DFT results

| Compound | Space group | System | Functional | Remark | Result |
|---|---|---|---|---|---|
| Cd3S2Se2Zn | P3m1 | - | DFT (PBEsol) | - | formation energy per atom -0.6 eV atom⁻¹ |
| AuTlO2 | P63/mmc | - | DFT (PBE) | - | D_calc 10.49 g/cm3; avg. NN distance r_NN 2.106 Å; unit-cell edge length a 3.546 Å; unit cell dimension c 12.59 Å; average of the 6 shortest interatomic distances from the Tl site 2.333 Å |
| Na4V5O12 | P-3 | - | PBE+U | - | max. atomic spin moment m_s 1.790 Bohr magnetons |
| YScP2 | P4/mmm | - | DFT-LDA | - | elastic stiffness c33 247.7 GPa; elastic stiffness c44 48.84 GPa |
| AuCuTa6 | Pm-3 | - | DFT (PBEsol) | - | D_calc 16.58 g/cm3; avg. NN distance r_NN 2.630 Å; unit-cell edge length a 5.128 Å; average of the 12 shortest interatomic distances from the Cu site 2.864 Å |
| CdO4Sn3 | - | freestanding sheet | DFT (PBEsol) | doubtful | CBM depth below vacuum 2.8 eV |
| GeSiN2O | Cm | -3.6% biaxial strain in the (001) plane | SCAN | - | calculated bandgap energy 4.7 eV |
| CGe2Si2Sn | P3m1 | ε_[0001] = -1%, uniaxial | DFT (PBEsol) | - | cell volume per atom 19 Å³/atom |